Computed values

Calculations on an O atom (bonded to 1 In and 3 Zn; 3.88 Å from the defect) at an O vacancy (charge 0; the missing O was bonded to 1 In, 1 Ga and 1 Zn; nearest metals In at 1.6 Å, Ga at 1.6 Å, Zn at 2.7 Å, Zn at 3.1 Å and Ga at 3.4 Å) in am-InGaZnO4 with DFT-r2SCAN (remark: not checked against measurements; a learned potential made the glass; with the core hole its sign may differ) yield an initial-state chemical shift of the O 1s binding energy from its mean in the defect-free film of 0.48 eV and an initial-state ΔBE(O 1s) vs. the same atom without the defect of 0.26 eV.